1. F diffusion into the Si-terminated hexagonal MoSi2(10-11) surface, F_ads → F_sub for the weakest-bound of 4 adatoms per cell (5.6 atoms nm⁻²), minimum-energy sites, subsurface site taken within the first 2.15 Å, coadsorbates staying on the surface: rev-vdW-DF2 + harmonic transition-state theory (remark: not checked against measurements; rough, as the saddle is mainly a motion of other atoms; the saddle leads to a state with another adatom moved) log₁₀(k/s⁻¹) at 200 °C -39.1, log₁₀(k/s⁻¹) at 300 °C -30.1, log₁₀(k/s⁻¹) at 400 °C -23.8
2. interstitial Cu atom close to the interface between SiO2 and Si(001) (model no. 2), 2.7 Å into the Si from interface 1, bonded to 1 O + 6 Si at charge +1, bonded to 1 O + 1 Si at charge -1: HISS (remark: one site in one model; a metastable level in HSE06) thermodynamic charge-state transition energy (+1/0) from the top of the silicon valence band 1.41 eV
3. zinc blende Al0.75Sc0.25N co-doped with 8.33% Mg and 8.33% Ti on the cation sites, zero external stress, random alloy modelled by one Al28Sc12Ti4Mg4N48 SQS: r2SCAN+rVV10 (remark: not checked against measurements) lattice constant a 4.536 Å
4. alpha-quartz GeO2 (space group P3121), vacancy of O next to interstitial H, charge -1, C2 symmetry, local vibrational mode: the 2nd highest of 4, a bend or wag of H across its bond to O: RPBE at r2SCAN's lattice (remark: the structure may be metastable in r2SCAN) harmonic vibrational wavenumber 1045 cm⁻¹
5. Si(100)-(2×1), with one H on each dimer atom, band of the skeletal bend at Si bonded to C, two O and Si (mixed with the motion of the slab's own bonds; the 3rd highest in wavenumber of 3 such; one mode per cell) at the reacting site after the step Si-H* + SiPh(OMe)3 → Si-SiPh(OMe)2* + MeOH, 1.2 nm² cell: r2SCAN+rVV10 (remark: the product may have lower forms; less sure, as it couples to atoms that were held) ω_harm 310 cm⁻¹, harmonic vibrational frequency upon H-to-D isotopic substitution 298 cm⁻¹
6. TiSi (space group Pnma), dissolved Ni, rich limits set by the pure elements or spontaneous vacancies, ignoring other compounds: PBEsol on r2SCAN geometries (remark: not checked against measurements) equilibrium E_a for interstitial diffusion from the ground-state site, Ti-rich 4.11 eV, equilibrium E_a for interstitial diffusion from the ground-state site, Si-rich 2.80 eV
7. S2W, PKA on the S sublattice, 2H form, one trajectory with 9.09 eV transferred to an atom bound to 3 tungsten atoms, supercell of 150 atoms at 0 K on the r2SCAN+rVV10 lattice, initial momentum approx. 3° off [000-1] and 128° off the direction toward a bonded neighbour, its line passing 0.2 Å from the W site 4.7 Å further on: r2SCAN molecular dynamics PKA kinetic energy at t = 445.59 fs 0.67 eV, PKA kinetic energy at t = 663.22 fs 0.23 eV
8. amorphous ternary oxide containing indium and gallium in a mole ratio of 1 to 5, In atom (bonded to 5 O; 3.90 Å from the defect) at interstitial H (charge -1; as a hydroxyl; nearest metals Ga at 2.3 Å, Ga at 2.5 Å, Ga at 2.6 Å, Ga at 2.7 Å and Ga at 2.9 Å): LAK on r2SCAN geometries (remark: such values missed their lab check, which had only other elements; a learned potential made the glass; metals trap two of the electrons, and in HSE06 such forms are almost never as stable as charge +1; includes a lasting rearrangement of the glass) ¹¹⁵In quadrupolar coupling constant C_Q -251 MHz